DFT results

bare rutile TiO2(110), ordered monolayer of the phosphonic acid C12H27O3P (R-PO(OH)2 → RPO3H* + H*, R = dodecyl, H* on a surface anion), 5.23 molecules per nm², 2 per cell
functional: r²SCAN+rVV10 on rev-vdW-DF2 geometries
remark: this kind of calculation missed its lab check; sensitive to the slab's thickness; such changes were mostly too negative; not every molecule is bonded to the surface; protons moved, so the layer isn't quite the equation's product
change in work function after coating, taken as the vacuum-level step with band bending neglected: -1.59 eV

bare non-crystalline InGaZnO4, C atom (bonded to O, and to O and Ga of the surface) of intact adsorbed CO, adsorbed at an areal density of 0.86/nm²
functional: r²SCAN on r²SCAN+rVV10 geometries
remark: one small patch, and a learned potential made the glass; a bond of the surface opens
Bader effective charge of carbon in the ground state: 1.35 e
Bader atomic charge q(C) in the core-hole final state, hole charge counted: 0.48 e
Bader electron gain ΔN of the adsorbate in response to core ionization (overestimates the transferred charge): 1.07

β-Si3N4, interstitial Fe atom, charge +2, spin 2, about Ci symmetry, nucleus: Si with 4 N at 1.72 to 1.78 Å, 3.47 Å from the atom with the most spin, mean of 2 alike, the highest in isotropic coupling's size of 3 such
functional: DD-PBE0 on HSE06 geometries
Voronoi spin population of the atom: 0.001 electrons

polar orthorhombic (Pca21) HfO2 with uncompensated vacancies on 3.12% of the O sites, clamped to the polar phase's (001) plane at 0% biaxial strain, in its own lowest orientation, Hf32O62 cell
functional: DFT-PBEsol
remark: not checked against measurements
min(apc, bpc, cpc): 5.014 Å
intermediate pseudocubic lattice constant: 5.023 Å
pseudocubic long-axis length: 5.227 Å